Calculated properties

reaction SiBr* → Br* + Si* on Si-terminated ZrSi2(021) (axes c < a < b) by rev-vdW-DF2 (remark: not checked against measurements) -> energy change of the surface reaction, each species adsorbed on its own -0.46 eV
O vacancy with 2 N in place of 2 O beside it near the interface of amorphous SiO2 on β-Ga2O3(-201), 1.0 Å on the β-Ga2O3 side of interface 1 by TASK (remark: one site in one model; a metastable level in HSE06; the same calculation in HSE06 missed its lab check) -> (-1/-2) defect level above EV of β-Ga2O3 3.23 eV
bare β-Ga2O3(010), etch step SOCl2(g) → Cl (on 2 Ga) + SOCl (on 1 Ga and 1 O) (SOCl2 breaking its S-Cl bond), 1.37 nm² cell by r2SCAN+rVV10 (remark: not checked against measurements; the surface is metastable, as it has a lower form) -> E_ads = E(surface + reactant) − E(surface) − E(reactant) -1.36 eV, energy change on forming the product from the separated reactants -3.19 eV
O vacancy with added 2 H near the interface of SiO2 on Si(001) (model 2), 1.4 Å from interface 1 on the amorphous SiO2 side by r2SCAN (remark: one site in one model; one charge is only metastable; the passivant doesn't stay bonded at the defect; the same calculation in HSE06 missed its lab check) -> ε(+2/0) − E_VBM, Si -1.64 eV, ε(+1/0) − E_VBM, Si -3.55 eV
baddeleyite-type HfO2, P_O center, O_3c site, defect charge -1, off-site relaxation of P by PBEsol (partly with r2SCAN force constants) + T-matrix (remark: not checked against measurements; the defect's scattering is probably a little low; a charged defect's resonance can depend on the cell's size; the host's anharmonic force constants fit less well than usual) -> lowest resonant phonon-scattering frequency, sharp or broad, from the scattering phase shifts 5.1 THz
NbSi2 [P6222, #180], Ta_Si center, Δμi ≤ 0 and vacancy E_f ≥ 0 as the only bounds on the rich limits, no limits from other compounds by r2SCAN (remark: not checked against measurements) -> Ta impurity formation energy in the Nb-rich limit, referenced to bulk Ta 1.18 eV, Ta impurity formation energy in the Si-rich limit, referenced to bulk Ta 1.98 eV
amorphous Si2N2O terminated with 1.7 NH2, 3.4 OH and 3.4 NH groups per nm², etch step (*N)(*O)2Si(NH2) + HCl(g) → (*O)2SiCl(NH2) + *NH (HCl breaking the Si-N back bond), reacting Si: initial d(Si-O) = 1.63, 1.64 Å, d(Si-N) = 1.71, 1.72 Å, 1.72 Å bond broken, 1.18 nm² supercell by RPBE//r2SCAN+rVV10 (remark: not checked against measurements; a proton is already shared or passed in the adsorbed state; one patch of a glass that a learned potential made; one site of one small amorphous model; the surface is metastable, as it has a lower form) -> E_ads = E(surface + reactant) − E(surface) − E(reactant) -0.32 eV
gaseous Mo(CO)4(CNMe), name: tetracarbonyl(methyl isocyanide)molybdenum by G0W0@ωB97X-D3(BJ)//ωB97X-D3(BJ) (remark: not checked against measurements) -> ionization energy of occupied level 13, counted from the highest, degenerate levels grouped 18.1 eV, ionization energy of occupied level 14, counted from the highest, degenerate levels grouped 18.6 eV, ionization energy of occupied level 15, counted from the highest, degenerate levels grouped 18.9 eV, ionization energy of occupied level 16, counted from the highest, degenerate levels grouped 25.4 eV, ionization energy of occupied level 17, counted from the highest, degenerate levels grouped 30.3 eV, ionization energy of occupied level 18, counted from the highest, degenerate levels grouped 33.3 eV
additional F adatom on Ru(0001) already carrying 11.8 F atoms/nm², A = 1.02 nm² by rev-vdW-DF2 -> total net Bader charge summed over the adsorbate atoms -0.57 e, Δφ on adsorption 0.47 eV, highest harmonic wavenumber of the adsorbate 405 cm^-1
amorphous In-Ga-Zn oxide (In:Ga:Zn = 2:1:1), O atom (bonded to 3 In and 1 Ga; 2.92 Å from the defect) at an O vacancy with one H 2.1 Å away (charge -1; as H on metal; the missing O was bonded to 2 In and 1 Ga; the metals nearest to the vacant site are Ga at 1.5 Å, In at 1.7 Å, In at 2.3 Å, Ga at 3.8 Å and In at 3.9 Å) by r2SCAN (remark: not checked against measurements; a learned potential made the glass; metals trap two of the electrons, and in HSE06 such forms are almost never as stable as charge +1; without the cell's charged background, about 0.2 eV higher per unit of positive charge; with the core hole its sign may differ) -> initial-state ΔBE(O 1s) vs. the O mean in the defect-free film 0.15 eV, change in the atom's initial-state O 1s binding energy on introducing the defect -0.24 eV
2-atom Zn nucleus on a substrate-free MoS2 monolayer with one S vacancy for every 16 top S sites, putative global minimum, unreacted with the surface by r2SCAN+rVV10 (remark: this method missed its lab check; the flat form isn't level) -> energy per metal atom referenced to the bulk phase of the metal 0.60 eV, per-atom atomisation energy of the adsorbed cluster into gas-phase atoms, leaving the clean slab 1.09 eV
Ruddlesden-Popper Sr4Ti3O10 with 1 Sr replaced by Ca per 2 formula units, stress-free, space group P1, the ideal Ruddlesden-Popper cell's axes a ≤ b by PBEsol (remark: not checked against measurements; includes local shifts around the defects) -> average Ti polar off-centering along a 0.009 Å, b component of the average Ti polar displacement 0.026 Å, average polar shift of Ti in the c direction 0.001 Å
Ga-Zn-O in the amorphous phase (Ga:Zn at. ratio 1:1), O atom (neighbours Ga at 1.85 Å (which has 4 O), Zn at 1.98 Å (4 O), Zn at 2.00 Å (3 O), Zn at 2.27 Å (5 O); 5.92 Å from the defect) at an O vacancy holding one H (charge 0; as H on metal; the missing O was bonded to 2 Ga and 1 Zn; nearest metals Ga at 1.9 Å, Ga at 2.0 Å, Zn at 3.4 Å, Ga at 3.7 Å and Ga at 3.7 Å) by r2SCAN (remark: not checked against measurements; a learned potential made the glass; this form is never the stable one in HSE06) -> ¹⁷O isotropic hyperfine coupling constant -50.6 MHz, principal value of A(¹⁷O) with the smallest magnitude -42.4 MHz, principal ¹⁷O HFCC (middle in magnitude) -42.4 MHz, principal ¹⁷O hyperfine coupling constant of largest magnitude -67.0 MHz
gaseous CrF5, name: chromium pentafluoride by ωB97M-V//ωB97X-D3(BJ) (remark: not checked against measurements; unsure, as CCSD(T) disagrees) -> ionization energy without geometry relaxation 13.25 eV
reaction [CH3][N]1[Si]2[N]([CH3])[C]12[CH3]* → cyclo[C(CH3)N(CH3)SiN(CH3)]* on Ni/Si-terminated NiSi(010) (axes b < a < c) by RPBE//rev-vdW-DF2 (remark: further bonds break past the saddle; the top lies below the separated reactants or products) -> reaction barrier measured from the adsorbed reactant 0.35 eV
activated complex through which RuOF4 and AlH(CH3)2 exchange ligands in the gas phase to form RuH(O)F3 and Al(CH3)2F, singlet pathway by ωB97X-D3(BJ) -> r_Ru–F (breaking bond) 1.89 Å, bond order (Mayer) of the Ru–F bond undergoing cleavage 0.61, r_Al–H (breaking bond) 1.60 Å, bond order (Mayer) of the Al–H bond undergoing cleavage 0.94, Ru-H distance (forming bond) 3.81 Å, Mayer bond order (MBO) of the Ru–H bond being formed 0.00